With r2SCAN+SOC, we obtain for La2Mo3O12 (space group C2/c) a valence spin splitting of 0.00 meV, a valence spin splitting coefficient α of 0.00 eV Å, a conduction spin splitting of 0.00 meV and a conduction spin splitting coefficient α of 0.00 eV Å.
With r2SCAN+SOC, we obtain for ternary skutterudite Ge3Ir2S3 (space group R-3) a valence spin splitting of 0.00 meV, a valence spin splitting coefficient α of 0.00 eV Å, a conduction spin splitting of 0.00 meV and a conduction spin splitting coefficient α of 0.00 eV Å.
With r2SCAN+SOC, we obtain for Cd6SnO8 (space group Fm-3m) a valence spin splitting of 0.00 meV, a valence spin splitting coefficient α of 0.00 eV Å, a conduction spin splitting of 0.00 meV and a conduction spin splitting coefficient α of 0.00 eV Å.
With r2SCAN+SOC, we obtain for AgTaO3 (space group R-3) a valence spin splitting of 0.00 meV, a valence spin splitting coefficient α of 0.00 eV Å, a conduction spin splitting of 0.00 meV and a conduction spin splitting coefficient α of 0.00 eV Å.
Calculations on K2Na(NH2)3 (space group P42/m) with r2SCAN+SOC yield a valence spin splitting of 0.00 meV, a valence spin splitting coefficient α of 0.00 eV Å, a conduction spin splitting of 0.00 meV and a conduction spin splitting coefficient α of 0.00 eV Å.
Calculations on Bi2WO4(TeO3)2 (space group C2/c) with r2SCAN+SOC yield a valence spin splitting of 0.00 meV, a valence spin splitting coefficient α of 0.00 eV Å, a conduction spin splitting of 0.00 meV and a conduction spin splitting coefficient α of 0.00 eV Å.
With r2SCAN+SOC, we obtain for C16H16O4S (space group P-1) a valence spin splitting of 0.00 meV, a valence spin splitting coefficient α of 0.00 eV Å, a conduction spin splitting of 0.00 meV and a conduction spin splitting coefficient α of 0.00 eV Å.
Calculations on Li4Sr3Si2N6 (space group C2/m) with r2SCAN+SOC yield a valence spin splitting of 0.00 meV, a valence spin splitting coefficient α of 0.00 eV Å, a conduction spin splitting of 0.00 meV and a conduction spin splitting coefficient α of 0.00 eV Å.
With r2SCAN+SOC, we obtain for Li2CeS3 (space group C2/m) a valence spin splitting of 0.00 meV, a valence spin splitting coefficient α of 0.00 eV Å, a conduction spin splitting of 0.00 meV and a conduction spin splitting coefficient α of 0.00 eV Å.
Calculations on cesium pentatitanate (Cs2Ti5O11) (space group C2/m) with r2SCAN+SOC yield a valence spin splitting of 0.00 meV, a valence spin splitting coefficient α of 0.00 eV Å, a conduction spin splitting of 0.00 meV and a conduction spin splitting coefficient α of 0.00 eV Å.
With r2SCAN+SOC, we obtain for C10H4O9Sr2 (space group C2/c) a valence spin splitting of 0.00 meV, a valence spin splitting coefficient α of 0.00 eV Å, a conduction spin splitting of 0.00 meV and a conduction spin splitting coefficient α of 0.00 eV Å.
Calculations on Ba2GeS4 (space group Pnma) with r2SCAN+SOC yield a valence spin splitting of 0.00 meV, a valence spin splitting coefficient α of 0.00 eV Å, a conduction spin splitting of 0.00 meV and a conduction spin splitting coefficient α of 0.00 eV Å.
Calculations on CF4 (space group C2/c) with r2SCAN+SOC yield a valence spin splitting of 0.00 meV, a valence spin splitting coefficient α of 0.00 eV Å, a conduction spin splitting of 0.00 meV and a conduction spin splitting coefficient α of 0.00 eV Å.
With r2SCAN+SOC, we obtain for C2H3ClCu2N4S (space group C2/c) a valence spin splitting of 0.00 meV, a valence spin splitting coefficient α of 0.00 eV Å, a conduction spin splitting of 0.00 meV and a conduction spin splitting coefficient α of 0.00 eV Å.
Calculations on caesium lead bromide (CsPbBr3) (space group P4/mbm) with r2SCAN+SOC yield a valence spin splitting of 0.00 meV, a valence spin splitting coefficient α of 0.00 eV Å, a conduction spin splitting of 0.00 meV and a conduction spin splitting coefficient α of 0.00 eV Å.
Calculations on Mg2Ni3O8 (space group C2/m) with r2SCAN+SOC yield a valence spin splitting of 0.00 meV, a valence spin splitting coefficient α of 0.00 eV Å, a conduction spin splitting of 0.00 meV and a conduction spin splitting coefficient α of 0.00 eV Å.